Within r²SCAN, the (101̄1) face of μ-Fe₆Nb₇ (12.6-Å-thick slab) is found to have a work function of 4.01 eV.
A neutral selenium-on-indium antisite defect (Se_In) in a sheet of InSb₂Se (supercell of 36 atoms) was studied in BLYP (remark: doubtful), where its work function equals 5.10 eV.
The (010) face of Co₂Mn (Cmcm) (19.0-Å-thick slab) was studied in r²SCAN (remark: doubtful), where its work function equals 4.52 eV.
Within HSE06, the (112̄0) face of InAuSb (P3m1) (10.1-Å-thick slab) is found to have a work function of 4.50 eV.
The (010) face of Cu₃Co₃Ta₂ (Cm) (9.0-Å-thick slab) was studied in PBEsol, where its work function equals 4.57 eV.
Within r²SCAN, the (001) face of CuAg₈ (P1̄) (12.2-Å-thick slab) is found to have a work function of 4.11 eV.
The (110) face of AgBa₅ (P4/mmm) (8.8-Å-thick slab) was studied in HSE06, where its work function equals 2.32 eV.
The (101̄1) face of Sn₄Ti₇ (R3̄m) (4.8-Å-thick slab) was studied in r2SCAN+D3(BJ)-ATM, where its work function equals 4.02 eV.